DFT results

Formula, Symmetry, Method, States at the Fermi level [per eV per atom]
Ag2 Ba3 In9, Immm, r²SCAN, 0.28
Ca2Ir3In9, Cmcm, r²SCAN, 0.39